compound, space group, system, functional, remark, energy of substitution [eV]
PNF2, Cmc2_1, "Ge_N defect, 1 out of 8", PET-OMat-S+D3(BJ) (machine-learned potential), -, 3.60
Cs2LiTlCl6, Fm-3m, "Na_Li defect, 1 out of 4", WC, -, 0.17
NiAs-type PtSn, P6_3/mmc, "Hf_Sn defect, 1 out of 16", AM05, doubtful: it includes the strain energy of another functional's geometry, -0.63
Hf5Si3, P6_3/mcm, "In_Hf defect (15-fold site), 1 out of 20", DFT-PBEsol, -, 2.03
Cu2ZnSiO4, C2/m, "F_O defect (4-fold site), 1 out of 16", DFT-PBEsol, -, 1.04
Ti2Ir9Co, P4/mmm, "Ru_Ir defect (site 1 of 4), 1 out of 36", MACE-MPA-0 (machine-learned potential), not the ground state, 0.22
infinite-layer SrCuO2, P4/mmm, "Gd_Sr defect, 1 out of 8", DFT-PBEsol, doubtful, -2.57
CdZn6S7, R3m, "Hg substituting for Zn (site 2 of 6), 1 in 18", DFT-HSE06, doubtful: it includes the strain energy of another functional's geometry, 1.52
In6AsSb5, P4mm, "Sn_In defect (next to 2 In and 8 Sb), 1 out of 12", DFT-HSE06, doubtful, 0.63
hexagonal W2N3, -, "As_N defect (3-fold site), 1 out of 24", DFT (LDA), doubtful: it includes the strain energy of another functional's geometry, -0.44
NiGa2O4, I4_1/amd, "Pb_Ga defect, 1 out of 8", DFT-r2SCAN, doubtful: it includes the strain energy of another functional's geometry, 2.52
PtTe, R-3m, "Se substituting for Pt, 1 in 14", rev-vdW-DF2, doubtful: it includes the strain energy of another functional's geometry, 0.86
TaNi, P6_3/mmc, "Pd_Ni defect, 1 out of 18", r2SCAN+rVV10, -, 0.24
BeCdSe2, Pna2_1, "Sb_Se defect (site 1 of 2), 1 out of 16", DFT-r2SCAN, -, 2.92
InSbSe2, R-3m, "Br_Se defect, 1 out of 14", PET-OMAD-S (machine-learned potential), -, 0.03
CaCu2Zn9, P6/mmm, "Al_Zn defect (8-fold site), 1 out of 27", WC, doubtful: it includes the strain energy of another functional's geometry, -0.34
KRhTe2, R3m, "Pt substituting for Rh, 1 in 7", MS0, doubtful: it includes the strain energy of another functional's geometry, 0.84
ordered PbS0.75Se0.25, Cmmm, "Sn_Pb defect (next to 5 S and 1 Se), 1 out of 16", SG4, doubtful: it includes the strain energy of another functional's geometry, 0.18
BaZnP2O7, P-1, "Lu substituting for Ba, 1 in 4", DFT-HSE06, doubtful: the cell isn't fully relaxed, 2.64
Ru5NiAl6, P4/mmm, "Fe_Ru defect (site 3 of 3), 1 out of 20", PET-OMat-S (machine-learned potential), -, 0.68
Ga7P2Sb5, Cm, "Zn substituting for Ga (site 1 of 7), 1 in 21", r2SCAN+D3(BJ), -, 0.55
Ta4N5, I4/m, "P_N defect (4-fold site), 1 out of 20", DFT-PBEsol, -, 3.54
Pb3CdS2Te2, Pm, "Ga_Cd defect, 1 out of 4", DFT-r2SCAN, -, 0.72
Pt2AuTe3, P-3m1, "S_Te defect, 1 out of 18", optPBE-vdW, doubtful: it includes the strain energy of another functional's geometry, -0.14